First-principles data

| Crystal | Symmetry | Method | θ_D from elastic constants [K] |
|---|---|---|---|
| rhombohedral B5P2AsSb2 | R3m | DFT (PBEsol) | 638.3 |
| monoclinic Ta3W2Mo | P2/m | DFT (PBEsol) | 302.7 |
| CuPt-ordered Ga2PAs | - | r2SCAN meta-GGA | 396.6 |
| LiAlI4 | I-4 | HSE06 hybrid DFT | 84.04 |
| LaZnCd | P63/mmc | PET-OMat-S (machine-learned potential) | 188.0 |
| rhombohedral CaRhZn2 | R3m | DFT (PBEsol) | 253.1 |
| InAlPBi | Pmc21 | DFT (PBEsol) | 219.0 |
| triclinic CsHHfF6 | P1 | DFT (PBEsol) | 123.8 |
| triclinic CuMg2As2O8 | P-1 | DFT (PBEsol) | 437.7 |
| Ca3BiBrCl2 | P4/mmm | rVV10 | 248.6 |
| La2Zr2O5Te2 | I4/mmm | DFT (PBEsol) | 328.7 |
| orthorhombic GaAlNAs | P2221 | PET-OMat-S (machine-learned potential) | 442.2 |